Calculated properties

The mean line of the regular As atoms inside the InAs in a stack of In-terminated InAs(001) capped with HfO₂ was studied in PBEsol ΔSCF on HSE06 geometries (remark: one small model of the interface), where its As 3d binding energy measured from the InAs valence-band maximum minus that of gaseous AsH₃ measured from the vacuum level equals -8.17 eV.
The mean line of the regular As atoms inside the In0.5Ga0.5As in a stack of commensurately strained In₀.₅Ga₀.₅As on (001) InP was studied in r2SCAN ΔSCF on HSE06 geometries (remark: one small model of the interface; the alloy is an ordered stand-in), where its As 3d binding energy measured from the In₀.₅Ga₀.₅As valence-band maximum minus that of gaseous AsH₃ measured from the vacuum level equals -8.39 eV.
The mean line of the regular As atoms inside the Al0.25Ga0.75As in a stack of pseudomorphic Al0.25Ga0.75As on GaAs(001) was studied in PBEsol ΔSCF on HSE06 geometries (remark: one small model of the interface; the alloy is an ordered stand-in; includes this model's interface dipole), where its As 3d binding energy measured from the GaAs valence-band maximum minus that of gaseous AsH₃ measured from the vacuum level equals -7.98 eV.